crystal & space group & system & theory & remark & result \\
\hline
tungsten mononitride & P63/mmc & - & PBEsol & - & DOS near EF (about ±0.2 eV) 0.391 states/eV per atom \\
Nb2S3Se & - & 2D slab & PBE & - & DOS near EF (about ±0.2 eV) 0.831 states/eV per atom \\
C2Ge2Si3Ta & Pm & at p = 20 GPa & r2SCAN & - & DOS near EF (about ±0.2 eV) 0.222 states/eV per atom \\
Al6GeSi & P-6m2 & ε_[1-100] = +3%, uniaxial & LAK & doubtful: the k-mesh, or the interpolation on it, may be too coarse & DOS near EF (about ±0.2 eV) 0.415 states/eV per atom \\
BaVSe3 & P63/mmc & spins alternating (0001) planes & PBEsol & - & DOS near EF (about ±0.2 eV) 0.863 states/eV per atom; maximum local spin moment 0.739 μ_B \\
BrPTl2 & P4/mmm & - & r2SCAN+rVV10 & - & DOS near EF (about ±0.2 eV) 0.370 states/eV per atom; mean Fermi speed 7.028 10⁵ m/s \\
simple cubic silicon & - & at p = 10 GPa & WC+SOC & - & DOS near EF (about ±0.2 eV) 0.397 states/eV per atom; mean Fermi speed 13.20 10⁵ m/s \\
CsCl-type AlSc & - & - & PBE & - & DOS near EF (about ±0.2 eV) 0.419 states/eV per atom; mean Fermi speed 4.527 10⁵ m/s; polycrystalline shear modulus in the Voigt-Reuss-Hill approximation 40.06 GPa; E_VRH 102.2 GPa; C11 90.79 GPa; C12 68.74 GPa \\
AlZn & R-3m & +3% equibiaxial strain in (0001) & LAK & - & DOS near EF (about ±0.2 eV) 0.285 states/eV per atom; mean Fermi speed 15.27 10⁵ m/s; strain energy per atom 9.491 meV per atom; avg. in-plane stress (+ = tension) 3.429 GPa \\
CoHfSi & F-43m & -0.75% equibiaxial strain in (110) & LDA & - & DOS near EF (about ±0.2 eV) 1.678 states/eV per atom; mean Fermi speed 1.622 10⁵ m/s; electron spin polarization in an energy window around EF -11.46 %; maximum local spin moment 0.287 μ_B \\
PtNi3Ge2Si2 & Pm & +1.5% biaxial strain in the (001) plane & r2SCAN & - & DOS near EF (about ±0.2 eV) 0.276 states/eV per atom \\
AlC2GaW4 & P-6m2 & ε_[0001] = +1%, uniaxial & PBEsol & - & DOS near EF (about ±0.2 eV) 0.581 states/eV per atom; strain energy per atom 0.799 meV per atom; tension-positive uniaxial stress 1.809 GPa \\
Co3Rh & P-6m2 & - & PBE & - & DOS near EF (about ±0.2 eV) 1.036 states/eV per atom; mean Fermi speed 3.107 10⁵ m/s; electron spin polarization in an energy window around EF -30.38 %; maximum local spin moment 1.791 μ_B \\
HgMnSSe & P3m1 & at p = 1 GPa & PBE & doubtful & DOS near EF (about ±0.2 eV) 0.045 states/eV per atom; electron spin polarization in an energy window around EF 38.30 % \\
FeSi-type RhSn & - & ε_[110] = -0.5%, uniaxial & LDA & doubtful & DOS near EF (about ±0.2 eV) 0.232 states/eV per atom \\
CeTi2Ge2Sb & P4mm & - & PBEsol & - & DOS near EF (about ±0.2 eV) 1.939 states/eV per atom; electron spin polarization in an energy window around EF 41.74 %; maximum local spin moment 0.697 μ_B \\
silver ferrite & R-3m & - & PBE & - & DOS near EF (about ±0.2 eV) 0.849 states/eV per atom; mean Fermi speed 1.154 10⁵ m/s; electron spin polarization in an energy window around EF -91.00 %; maximum local spin moment 0.959 μ_B \\
HfSe4Sn & P-4m2 & - & PBEsol & - & DOS near EF (about ±0.2 eV) 0.202 states/eV per atom \\
B2 WMo & Pm-3m & -3% uniaxial strain along [111] & LDA (VWN) & - & DOS near EF (about ±0.2 eV) 0.534 states/eV per atom \\
BiCuSe2 & R3m & - & PBE & - & DOS near EF (about ±0.2 eV) 0.331 states/eV per atom; mean Fermi speed 3.204 10⁵ m/s \\
B2 VRu & Pm-3m & - & PBE & - & DOS near EF (about ±0.2 eV) 1.416 states/eV per atom; mean Fermi speed 3.138 10⁵ m/s; electron spin polarization in an energy window around EF 45.42 %; maximum local spin moment 0.601 μ_B; Drude ħω_p (rms average over x, y and z) 6.160 eV; ρ0λ averaged over transport directions 5.326 10⁻¹⁶ Ω m² \\
BaSrRu2O6 & P4/mmm & - & PBE & - & DOS near EF (about ±0.2 eV) 0.473 states/eV per atom; electron spin polarization in an energy window around EF -2.16 % \\
HgVZr & I4mm & - & PBE & - & DOS near EF (about ±0.2 eV) 1.061 states/eV per atom; mean Fermi speed 2.772 10⁵ m/s \\
TiW6 & Fmmm & - & PBEsol & - & DOS near EF (about ±0.2 eV) 0.606 states/eV per atom \\